DFT results

* cubic ScCoNiAl intermetallic (F-43m): r²SCAN largest spin magnetic moment in an atom-centered sphere 1.34 Bohr magnetons
* orthorhombic VWPt2 intermetallic (Cmmm): r²SCAN largest spin magnetic moment in an atom-centered sphere 1.26 Bohr magnetons
* orthorhombic cesium manganese chloride Cs2Mn2Cl7 (Cmmm): r²SCAN+U+rVV10 largest spin magnetic moment in an atom-centered sphere 4.05 Bohr magnetons
* RbCeRhS3 (P21/m): r²SCAN+rVV10 largest spin magnetic moment in an atom-centered sphere 0.33 Bohr magnetons
* monoclinic Al2TiI2Br6 (C2/m): r²SCAN+U+rVV10 largest spin magnetic moment in an atom-centered sphere 1.63 Bohr magnetons
* Hf2Fe2Si2C (C2/m): r²SCAN largest spin magnetic moment in an atom-centered sphere 0.54 Bohr magnetons
* orthorhombic UBC (Cmcm): r²SCAN largest spin magnetic moment in an atom-centered sphere 0.96 Bohr magnetons
* rhombohedral cesium cerium iron oxide Cs2CeFe2O6 (R-3m): r²SCAN+U largest spin magnetic moment in an atom-centered sphere 3.57 Bohr magnetons
* triclinic MnSb2F12 (P-1): r²SCAN+U+rVV10 largest spin magnetic moment in an atom-centered sphere 4.28 Bohr magnetons
* monoclinic vanadium molybdenum sulfide V2MoS6 (C2/m): r²SCAN+rVV10 largest spin magnetic moment in an atom-centered sphere 0.58 Bohr magnetons
* monoclinic MnNi3Cu4 intermetallic (C2/m): r²SCAN largest spin magnetic moment in an atom-centered sphere 3.59 Bohr magnetons
* MnCu4Zn3 (R-3m): r²SCAN largest spin magnetic moment in an atom-centered sphere 3.87 Bohr magnetons